Simulation summary

Formula & Space group & System & Theory & Remark & Result \\
\hline
quartz (silicon(IV) oxide) & #154 & O$_\text{i}$–H$_\text{i}$ center, charge -1, atom: O with 2 Si at 1.58 to 1.72 Å, part of the defect & PBEsol ΔSCF on r2SCAN geometries & such values missed their lab check & ΔBE(O 1s) vs. defect-free bulk -2.55 eV \\
non-crystalline In-Zn oxide of metal composition In:Zn = 2:1 & - & O atom (neighbours In at 2.08 Å (which has 6 O), In at 2.10 Å (5 O), In at 2.23 Å (3 O); 2.43 Å from the defect) at an O vacancy holding one H (charge -1; as H on metal; the missing O was bonded to 3 In; nearest metals In at 1.5 Å, In at 2.1 Å, In at 2.4 Å, Zn at 2.4 Å and In at 3.6 Å) & LAK ΔSCF on r2SCAN geometries & not checked against measurements; a learned potential made the glass; it may ionize in a larger cell; metals trap two of the electrons, and in HSE06 such forms are almost never as stable as charge +1; includes a lasting rearrangement of the glass; without the cell's charged background, about 0.2 eV higher per unit of positive charge & XPS chemical shift ΔE$_{b}$ of the O 1s level relative to its mean in the defect-free film -0.68 eV \\
amorphous In-Ga-Zn oxide (In:Ga:Zn = 1:2:1) & - & O atom (neighbours Ga at 1.84 Å (which has 4 O), Ga at 1.90 Å (4 O), In at 2.13 Å (5 O); 3.38 Å from the defect) at an O vacancy holding one H (charge -1; as H on metal; the missing O was bonded to 3 In and 1 Ga; nearest metals Ga at 2.3 Å, In at 2.3 Å, In at 2.4 Å, In at 2.5 Å and Zn at 3.1 Å) & LAK ΔSCF on r2SCAN geometries & not checked against measurements; a learned potential made the glass; it may ionize in a larger cell; metals trap two of the electrons, and in HSE06 such forms are almost never as stable as charge +1; includes a lasting rearrangement of the glass; without the cell's charged background, about 0.2 eV higher per unit of positive charge & XPS chemical shift ΔE$_{b}$ of the O 1s level relative to its mean in the defect-free film -0.14 eV \\
gaseous SeH(tBu) & - & name: (tert-butyl)hydridoselenium & B2GP-PLYP-D3(BJ)//ωB97X-D3(BJ) & - & vertical ionization energy 8.56 eV \\
1.3×10²¹ cm⁻³ N-doped SiC (polytype 4H, P63mc, C-site dopant fraction 2.78%) & - & periodic array of neutral dopants, site beside 4 Si (hexagonal), at the undoped r2SCAN lattice, site symmetry 3m, no spin-orbit coupling & HSE06 on r2SCAN geometries & not checked against measurements; another form is close in energy, and other methods may prefer it & electron–dopant scattering potential (rms matrix element × cell volume) for states 0.79 Å⁻¹ apart and 0.40 eV from the band edge 17 eV Å³ \\
amorphous oxide with a metal composition of In:Ga:Zn = 5:1:6 & - & In atom (bonded to 5 O at 2.03 to 2.20 Å), defect-free, quenched sample 3 & LAK on r2SCAN geometries & such values missed their lab check, which had only other elements; a learned potential made the glass; the sign means little, as η is near 1 & indium-115 quadrupolar coupling C_Q 188 MHz \\
NH$_{2}$/NH-terminated amorphous Si$_{3}$N$_{4}$ (4.3 NH$_{2}$/nm², 4.3 NH/nm²) & - & reaction [C2H3O2]* + Mo(CO)6 → [C2H3O2]Mo(CO)5* + CO at a full inhibitor layer of acetic acid (bound by AcOH + NH2* → C2H3O2* + NH3; 4.3 per nm²), less one molecule per cell,, 1.16 nm² cell, gas at 10 Pa & transition-state theory on optB88-vdW//r2SCAN+rVV10 & not checked against measurements; its edge-sharing tetrahedra may be unusually reactive; one patch of a glass that a learned potential made; the slab has a lower form; with estimated vibrations & Arrhenius activation energy E$_{a}$ with the adsorbed state as initial state, T = 250 °C 1.15 eV; log10 of the forward rate constant from the adsorbed state (s⁻¹) at 250 °C 1.7; log10 of the backward rate constant (s⁻¹) at 250 °C 7.3; log10 of the reactive sticking coefficient at 250 °C -8.4 \\
amorphous HfO2 with 6.7 OH per nm² & - & reaction O-[C4H12NSi]* + Hf(MeCp)2Me(OMe) → O-Hf(MeCp)2(OMe)* + [C4H12NSi]Me (Hf(MeCp)2Me(OMe) = methoxo(methyl)bis(methylcyclopentadienyl)hafnium) at a full inhibitor layer of bis(dimethylamino)dimethylsilane (bound by SiMe2(NMe2)2 + H* → SiC4H12N* + C2H7N; 1.7 per nm²), 1.19 nm² cell, gas at 10 Pa & transition-state theory on r2SCAN+rVV10 & not checked against measurements; from a constrained structure, not a true saddle; one patch of a glass that a learned potential made; other bonds change too; the final products' energy is unknown; with estimated vibrations & log10 of the net rate per site in s⁻¹ at 150 °C, for this reaction in the absence of competing ones -43.2; log10 of the net rate per site in s⁻¹ at 250 °C, for this reaction in the absence of competing ones -35.8; log10 of the net rate per site in s⁻¹ at 350 °C, for this reaction in the absence of competing ones -30.7 \\
silicon (100)-(2×1) with a single hydrogen on each dimer atom, after 3.4 H per nm² are replaced by iodine & - & removal of one surface atom as SiI2(g), 1.18 nm² cell & RPBE//r2SCAN+rVV10 & not checked against measurements; an upper bound & E$_{removal}$ (easiest site found, any ligands from the surface) 4.77 eV \\
clean ruthenium (0001) surface & - & tricarbonyl(trimethylenemethane)ruthenium adsorbed on a full inhibitor layer of C6H6 (bound by C6H6 → C6H6*; 2.5 per nm²), less one molecule per cell,, 1.57 nm² cell & optB88-vdW//r2SCAN+rVV10 & not checked against measurements & non-dissociative adsorption energy (negative if bound) -3.44 eV \\
ZrN & Fm-3m & Cu migration by the vacancy mechanism, on Zr's site, paired with a vacancy of Zr, rich limits set by the pure elements or spontaneous vacancies, ignoring other compounds & optB86b-vdW on r2SCAN geometries & the same calculation in r2SCAN missed its lab check; diffusion in real samples may be far faster & diffusion activation energy at the equilibrium vacancy concentration under Zr-rich conditions 5.71 eV; diffusion activation energy at the equilibrium vacancy concentration under N-rich conditions 2.89 eV \\
ScAl$_{7}$N$_{8}$ & #8 & Mg$_\text{i}$ center, an ordered alloy & DD-RSH-CAM & this charge state isn't settled & distance between Mg and its nearest neighbor N in the +2 charge state 2.00 Å; distance between Mg and its nearest neighbor N in the +1 charge state 2.03 Å; distance between Mg and its nearest neighbor N in the 0 charge state 2.00 Å; distance between Mg and its nearest neighbor N in the -1 charge state 1.98 Å; distance between Mg and its nearest neighbor N in the -2 charge state 1.97 Å \\
gas-phase dissociative ionization e⁻ + HfMeF3 → HfF3⁺ + CH3 + 2 e⁻ & - & - & ωB97M-V//ωB97X-D3(BJ) & not checked against measurements & minimum energy thermochemically required for the reaction at 0 K 11.50 eV \\
AuAl & #11 & vacancy-mediated Au self-diffusion jump, 2.93 Å jump with fractional vector -0.38, -0.5, -0.01, from the 2e Au site whose nearest neighbor is Al at 2.59 Å to an equivalent one, cell with β = 92° & r2SCAN + a wind-force scattering model & this method missed its lab check & wind effective valence times resistivity, K, with the current parallel to the atomic jump (negative sign for a wind force along the electron flow) -209 μΩ cm \\
aqueous cleavage of the Ga-O bond of [Ga(OH)3-OSi(OH)3]⁻ (a cluster model of a silicate of Ga) by HF with H3O⁺ & - & 3 further explicit waters, etchant at 1 mol/L, its parts already together, a path on which the metal first binds the new group & ωB97M-V/SMD//B3LYP-D4 & this method missed its lab check; the metal has fewer neighbors than in many solids, so may react far more easily than its film; the metal may hold too few waters; ωB97M-V's barriers on metals are below measured ones; forms with a further bridge, which can be much lower, were left out & free energy of activation ΔG$_{act}$ (25 °C, max. rise from reactants or any prior minimum) 27.9 kJ/mol; decadic logarithm of the Eyring–Polanyi rate per bond in s⁻¹ at 25 °C with the pre-formed etchant complex at 1 mol dm⁻³ 7.9 \\
the gas-phase dissociative ionization e⁻ + ScCl3(AsH3) → ScCl2(AsH3) + Cl⁺ + 2 e⁻ & - & - & PBE0-D3(BJ)//ωB97X-D3(BJ) & not checked against measurements & minimum energy thermochemically required for the reaction at 0 K 18.17 eV \\
clean tungsten (110) surface & - & Mo(CO)6 adsorbed on a full inhibitor layer of butylphosphonic acid (bound by BuPO3H2 → PC4H10O3* + ½ H2; 5.4 per nm²), less one molecule per cell,, 1.48 nm² cell & optB88-vdW//r2SCAN+rVV10 & not checked against measurements; the reference layer relaxed to a lower form & non-dissociative adsorption energy (negative if bound) -0.71 eV \\
gaseous Rh(iPr-amd)(CO) & - & name: carbonyl(N,N'-diisopropylacetamidinato)rhodium & binary-encounter-Bethe (BEB) theory on Hartree-Fock orbitals with an ωB97M-V threshold & not checked against measurements; Hartree-Fock's electronic state may differ from DFT's & maximum total EI cross section 32.5 Å²; electron energy E$_{max}$ at peak ionization cross section 80 eV \\
gaseous HNSi⁺ & - & doublet, cation of: iminosilylene & ωB97X-D3(BJ) & - & Hirshfeld atomic charge of Si 0.86 e; net Hirshfeld charge on the NH fragment 0.14 e; Si Hirshfeld spin population 0.15; Hirshfeld spin density on the NH group 0.85 \\
Ga$_{2}$O$_{3}$ in the amorphous phase & - & O atom (bonded to 3 Ga; 3.88 Å from the defect) at an O vacancy holding two H (charge +2; as one H on metal and a hydroxyl; the missing O was bonded to 3 Ga; nearest metals Ga at 1.8 Å, Ga at 1.9 Å, Ga at 2.4 Å, Ga at 3.1 Å and Ga at 3.5 Å) & r²SCAN & such values missed their lab check; a learned potential made the glass & C_Q(¹⁷O) 6.33 MHz; η$_{Q}$ 0.11 \\
NH$_{3}$* + Br* → NH$_{2}$* + HBr* on Mo(321) & - & - & RPBE//rev-vdW-DF2 & only an estimate, as no saddle converged & E$_{a}$ relative to separately adsorbed reactants 1.59 eV \\
clean copper (111) surface & - & tetrakis(dimethylamido)hafnium adsorbed on a full inhibitor layer of 3-hexyne (bound by hexyne → C6H9* + ½ H2; 2.7 per nm²), less one molecule per cell,, 1.48 nm² cell & transition-state theory on optB88-vdW//r2SCAN+rVV10 & not checked against measurements; with estimated vibrations & Arrhenius activation energy E$_{a}$,des for desorption of the intact molecule, T = 250 °C 0.97 eV; log10 k$_{des}$ (k$_{des}$ in s⁻¹) for desorption of the intact molecule at 150 °C 7.6; log10 k$_{des}$ (k$_{des}$ in s⁻¹) for desorption of the intact molecule at 250 °C 9.8; log10 k$_{des}$ (k$_{des}$ in s⁻¹) for desorption of the intact molecule at 350 °C 11.3 \\
Mo$_{3}$Al & #223 & Al_Mo-V_Mo pair & r²SCAN & this method missed its lab check on diffusion in compounds & migration energy barrier 3.35 eV; activation enthalpy of diffusion, ΔH$_{f}$ + ΔH$_{m}$, at stoichiometry and 300 °C 7.30 eV; diffusion barrier with the lowest metastable state along the pathway as the energy zero 2.91 eV \\
InGaZnO$_{4}$ in the amorphous phase & - & O atom (bonded to 2 In, 1 Ga and 1 Zn at 1.90 to 2.24 Å), defect-free, quenched sample 5 & r²SCAN & such values missed their lab check; a learned potential made the glass; the sign means little, as η is near 1 & C_Q(¹⁷O) -1.72 MHz; η$_{Q}$ 0.95 \\